Simulation summary

| Crystal | Case | Functional | Remark | Result |
|---|---|---|---|---|
| dimer-reconstructed Si(100)-(2×1) surface with each dimer atom capped by one H | etch step H2O2(g) → H2O (near the surface, with no covalent bond to it) + O (on its neighbour Si and the site's own Si), with the surface's Si-Si (the named bond) parted (the first reaction of H2O2 near the Si-Si back bond of (*Si)2Si(OH)2; once the site has reacted with 1 H2O), 1.18 nm² surface cell | transition-state theory on HSE06-D3(BJ)//r²SCAN+rVV10 | r2SCAN+rVV10 missed its lab check on barriers; another bond may react more easily | log10 of the rate per vacant site in s⁻¹ for barrier crossing from the gas phase, 1 Torr and 25 °C -7.8; log10 of the rate per vacant site in s⁻¹ for barrier crossing from the gas phase, 1 Torr and 250 °C -3.9; log10 of the rate per vacant site in s⁻¹ for barrier crossing from the gas phase, 1 Torr and 600 °C -1.7; log10 of the rate constant (s⁻¹) from the adsorbed state at 25 °C -4.9; log10 of the rate constant (s⁻¹) from the adsorbed state at 250 °C 2.5; log10 of the rate constant (s⁻¹) from the adsorbed state at 600 °C 6.5 |
| hydroxylated α-cristobalite SiO$_2$(101) with 4.9 single silanols per nm² | etch step (*O)3SiH + H2O(g) → (*O)2SiH(OH) + *OH (H2O breaking the Si-O back bond), 1.63 nm² surface cell | transition-state theory on r²SCAN+rVV10 | this method missed its lab check on barriers | log10 of the rate per vacant site in s⁻¹ for barrier crossing from the gas phase, 1 Torr and 25 °C -17.4; log10 of the rate per vacant site in s⁻¹ for barrier crossing from the gas phase, 1 Torr and 250 °C -9.1; log10 of the rate per vacant site in s⁻¹ for barrier crossing from the gas phase, 1 Torr and 600 °C -4.5; log10 of the rate constant (s⁻¹) from the adsorbed state at 25 °C -17.2; log10 of the rate constant (s⁻¹) from the adsorbed state at 250 °C -4.7; log10 of the rate constant (s⁻¹) from the adsorbed state at 600 °C 2.0 |
| Ge(111) covered by 1 ML Cl (one per top Ge atom) | etch step H(g) → H (on its neighbour Ge), with none of the surface's bonds parted (the first reaction of H• near the Ge-Ge back bond of (*Ge)3GeCl), 1.25 nm² surface cell | transition-state theory on RPBE//r²SCAN+rVV10 | r2SCAN+rVV10 missed its lab check on barriers; a lower path may exist; another bond may react more easily; semilocal DFT tends to lower or remove radicals' barriers; the saddle may be that of another motion | log10 of the rate per vacant site in s⁻¹ for barrier crossing from the gas phase, 1 Torr and 25 °C -0.9; log10 of the rate per vacant site in s⁻¹ for barrier crossing from the gas phase, 1 Torr and 250 °C 1.8; log10 of the rate per vacant site in s⁻¹ for barrier crossing from the gas phase, 1 Torr and 600 °C 3.2 |
| Si$_{0.5}$Ge$_{0.5}$(100) fully covered by OH–Si–Ge–H dimers, with the adsorbates on alternating sides of the row | etch step (*Ge)(*GeH)(*Si)Si(OH) + HF(g) → (*Ge)(*Si)SiF(OH) + *GeH2 (HF breaking the Si-Ge dimer bond), scission of the 2.46 Å bond at the Si center initially coordinated by one O (1.66 Å), one Si (2.36 Å) and two Ge (2.40, 2.46 Å), 1.22 nm² cell | transition-state theory on HSE06-D3(BJ)//r²SCAN+rVV10 | r2SCAN+rVV10 missed its lab check on barriers; one random arrangement of the alloy | base-10 logarithm of the reaction rate in s⁻¹ per unoccupied site, starting from the gaseous reactant at 1 Torr and 25 °C -15.6; base-10 logarithm of the reaction rate in s⁻¹ per unoccupied site, starting from the gaseous reactant at 1 Torr and 250 °C -7.8; base-10 logarithm of the reaction rate in s⁻¹ per unoccupied site, starting from the gaseous reactant at 1 Torr and 600 °C -3.5; log10 of the rate constant in s⁻¹ for reaction from the adsorbed state at 25 °C -14.7; log10 of the rate constant in s⁻¹ for reaction from the adsorbed state at 250 °C -2.9; log10 of the rate constant in s⁻¹ for reaction from the adsorbed state at 600 °C 3.5 |